First-principles data

(10-10) face of β-Si$_{3}$N$_{4}$, initially adsorbate-free, following HBr uptake of 1.5 molecules/nm², surface area of 1.32 nm² per cell by r2SCAN+rVV10 (remark: a rebuilt layer, which a real surface needn't reach) -> mean net atomic charge (Bader) of added Br with 1 Si neighbours -0.73 e, average Br–Si bond length of added Br bonded to 1 Si 2.208 Å
aqueous reaction of water with the GeO$_{2}$ model cluster Ge(OH)$_{3}$-OGe(OH)$_{3}$ that breaks the Ge–O bond, associative pathway in pure water, 6 extra explicit H2O by ωB97M-V/SMD//B3LYP-D4 (remark: this method missed its lab check) -> G(product complex) − G(separated reactants) at 25 °C 10.4 kJ/mol
SiH$_{3}$SiH$_{2}$ adsorbate on RuSi(110) in the CsCl structure, terminated by both Ru and Si, carrying 8.2 preadsorbed Si per nm², in-plane cell area 0.97 nm² by rev-vdW-DF2 (remark: this method missed its lab check on clean surfaces; the surface itself rearranges; an adsorbed state may be short-lived) -> formation energy (reference species: SiH$_{4}$(g), H$_{2}$(g)) -0.84 eV
hexagonal lanthanum oxide in P-3m1, F-for-O substitution, on O bonded to 6 La at 2.73 Å on average, magnetization 0 μB per cell at charge +1 and 1 μB per cell at charge 0 by DD-r2SCAN (remark: the host also self-traps holes; such values missed their lab check) -> emission bandwidth at 0 K for hole capture by a center of charge 0 0.49 eV
CuAu-I ordered InGaAs2 in P-4m2, Pd on Ga's site, an ordered alloy, in its lowest form at each charge by HSE06 (remark: the spin is unsure; not checked against measurements) -> lowest principal value of the force dipole tensor at defect charge q = -1, Fermi level at the top of the valence band (positive when it dilates the crystal) -6.3 eV, P$_{2}$ (principal elastic dipole components ordered P$_{1}$ ≤ P$_{2}$ ≤ P$_{3}$, positive = expansive), q = -1, E$_{F}$ = E$_{VBM}$ 1.1 eV, maximum eigenvalue of the elastic dipole tensor P$_{ij}$ for q = -1 and E$_{F}$ = E$_{VBM}$ (positive = expansive) 1.1 eV
surface reaction SiHF$_{2}$_ads → SiF$_{2}$_ads + H_ads on tetragonal MoSi$_{2}$(110) terminated by both Mo and Si atoms by harmonic transition-state theory on RPBE//rev-vdW-DF2 (remark: the saddle has no imaginary mode on a rigid slab; the saddle is mainly another motion than the bond's breaking) -> log10(k$_{f}$/s⁻¹) at 200 °C 10.8, log10(k$_{f}$/s⁻¹) at 300 °C 11.2, log10(k$_{f}$/s⁻¹) at 400 °C 11.4, log10 of the backward rate constant in site⁻¹ s⁻¹ at 300 °C and unit coverages 9.9
bixbyite In2O3 in Ia-3, Zn on In's site next to Zr on In's site, charge +1, spin 1/2, on the In site with 6 O at a mean 2.19 Å and the In site with 6 O at a mean 2.19 Å, about C1 symmetry, nucleus: Zn with 5 O at 2.05 to 2.18 Å, part of the defect, 2.67 Å from the atom with the most spin by HSE06 (remark: the isotropic part lacks core polarization) -> smallest-magnitude principal value of the ⁶⁷Zn hyperfine tensor -14.4 MHz, intermediate-magnitude principal value of the ⁶⁷Zn hyperfine tensor -17.4 MHz, ⁶⁷Zn principal hyperfine coupling constant (largest in magnitude) -17.9 MHz
4H-silicon carbide in P6$_{3}$mc, C on the Si site adjacent to a Cl-for-C substitution, at the h site of C and the k site of Si, spin moment 1 μB in charge state 0 and 0 μB in charge state -1 by r²SCAN (remark: the same atoms are lower as another defect; depends on the cell's size; such energies were too low in their lab check) -> optical ionization energy (vertical) for electron detrapping from charge -1 0.63 eV, vertical emission energy for recombination of a valence band hole with the defect in charge state -1 1.97 eV